Calculated properties

5-atom Fe cluster on the clean buckled-dimer Si(100)-p(2×2) surface, most stable configuration found, no reaction with the surface | GGA-PBEsol (remark: the same calculation in r2SCAN+rVV10 missed its lab check; an atom lies within the surface; rests on an intact structure that is metastable against reacting with the surface; the flat form isn't level) | E_form per atom (vs. bulk metal) 0.67 eV | per-atom atomisation energy of the adsorbed cluster into gas-phase atoms, leaving the clean slab 4.99 eV
Rh5 on θ-TaN(0001) terminated by a full NH layer in place of the next N, most stable configuration found, no reaction with the surface | GGA-PBEsol (remark: the same calculation in r2SCAN+rVV10 missed its lab check; rests on an intact structure that is metastable against reacting with the surface; an idealized termination) | E_form per atom (vs. bulk metal) 2.65 eV | per-atom atomisation energy of the adsorbed cluster into gas-phase atoms, leaving the clean slab 4.02 eV | E_frag (3 + 2 atoms, fragments adsorbed) 0.67 eV
Au_6 cluster on the clean InP(110) surface, most stable configuration found, no reaction with the surface | GGA-PBEsol (remark: the same calculation in r2SCAN+rVV10 missed its lab check; rests on an intact structure that is metastable against reacting with the surface; the flat form isn't level) | E_form per atom (vs. bulk metal) 0.46 eV | per-atom atomisation energy of the adsorbed cluster into gas-phase atoms, leaving the clean slab 3.27 eV | E_frag (4 + 2 atoms, fragments adsorbed) 0.54 eV | E_frag (3 + 3 atoms, fragments adsorbed) 0.49 eV
a 2-atom Co cluster on β-Si3N4(10-10) with 4.5 NH2 and 4.5 NH per nm², lowest form found, unreacted with the surface | rev-vdW-DF2 (remark: the same calculation in r2SCAN+rVV10 missed its lab check; an atom lies within the surface) | E_form per atom (vs. bulk metal) 2.91 eV | per-atom atomisation energy of the adsorbed cluster into gas-phase atoms, leaving the clean slab 2.26 eV
Pd_2 cluster on the clean TaC(100) surface, most stable configuration found, no reaction with the surface | r2SCAN+rVV10 (remark: this method missed its lab check; this method wrongly makes the bulk metal magnetic) | E_form per atom (vs. bulk metal) 0.52 eV
Nb_3 cluster on the clean GaN(10-10) surface, most stable configuration found, no reaction with the surface | r2SCAN+rVV10 (remark: this method missed its lab check; the flat form isn't level) | E_form per atom (vs. bulk metal) 1.66 eV | per-atom atomisation energy of the adsorbed cluster into gas-phase atoms, leaving the clean slab 5.10 eV
Re_3 cluster on 1L-MoS2, most stable configuration found, no reaction with the surface | r2SCAN+rVV10 (remark: this method missed its lab check; rests on an intact structure that is metastable against reacting with the surface) | E_form per atom (vs. bulk metal) 4.12 eV | per-atom atomisation energy of the adsorbed cluster into gas-phase atoms, leaving the clean slab 3.84 eV
adsorbed Cu_2 cluster on the clean (001) surface of C54-type TiSi2, best structure found, including reacted configurations | RPBE (remark: the same calculation in r2SCAN+rVV10 missed its lab check; it reacts with the surface, and a lower structure may well be missing; the thin slab distorts; the surface is metastable, as it has a lower form) | E_form per atom (vs. bulk metal) -0.36 eV | per-atom atomisation energy of the adsorbed cluster into gas-phase atoms, leaving the clean slab 3.40 eV